DFT results

formula & system & theory & remark & quadrupole coupling C_Q of ⁶⁷Zn [MHz] & field-gradient asymmetry η \\
\hline
InGaZnO4 (amorphous, quench rate = 3 K/ps) & Zn atom (bonded to 4 O; 3.77 Å from the defect) at interstitial H (charge -1; as a hydroxyl; nearest metals Ga at 2.4 Å, Zn at 2.5 Å, Zn at 2.9 Å, Zn at 2.9 Å and Ga at 3.1 Å) & r2SCAN meta-GGA & such values missed their lab check; a learned potential made the glass; metals trap two of the electrons, and in HSE06 such forms are almost never as stable as charge +1 & -23.7 & 0.79 \\